| Crystal | System | Functional | Remark | Result |
|---|---|---|---|---|
| O/TiN(111) (1 ML in bulk-continuation N sites, 1/3 of the O present as OH) | N atom (in H5N2, which has no bond to the surface; bonded to 2 H and N; donating an H bond to O) of reacted N2H4 (turned into H5N2 (with H from the slab, with no bond to the surface)), coverage 1.08 per nm² | RPBE ΔSCF on r2SCAN+rVV10 geometries | not checked against measurements; an idealized termination; other products may be lower; the hole is probably overscreened in this small cell; a charge-transfer final state, so the main line may lie higher | N 1s binding energy shift with respect to N bound to 2 H and another N in gaseous N2H4 (adsorbate-free surface's work function added) -1.27 eV |
| Si4O5N2 on Si(001) | N atom (bonded to 3 Si at 1.69 to 1.72 Å; 4.9 Å from the defect's centre; 1.9 Å into the amorphous Si4O5N2 from the interface) at interstitial H (charge -1; 1.4 Å into the Si from the interface) in a stack | HSE06 ΔSCF | atoms' shifts narrowly missed their lab check; one small model of the interface | N 1s binding energy shift relative to the average inside the defect-free amorphous Si4O5N2 -1.19 eV |